MACE-MPA-0 (machine-learned potential) run on Ta3W2Mo4 (P-3m1) finished: energy of formation = -0.13 eV/atom
GGA-PBEsol run on Rh5ZnTi2 (I4/mmm) finished: energy of formation = -0.65 eV/atom
MACE-MPA-0 (machine-learned potential) run on Cu3SbS4 (P-43m) finished: energy of formation = -0.23 eV/atom; vs experimental value: Cu3SbS4 (I-42m): formation enthalpy -0.259 eV/atom (298 K, EMF)
HSE run on BiSn4As2 (P1) finished: energy of formation = 0.03 eV/atom
r²SCAN run on Ca3Sc3Si2TaO14 (P321) finished: energy of formation = -3.46 eV/atom
GGA-PBEsol run on Ta2V2Si4As3P (I4mm) finished: energy of formation = -0.56 eV/atom
PET-OMat-S (machine-learned potential) run on Mo2Re4NbTa (P-4m2) finished: energy of formation = -0.05 eV/atom
PET-OMat-S (machine-learned potential) run on Cd4Hg3S6Se (R3m) finished: energy of formation = -0.42 eV/atom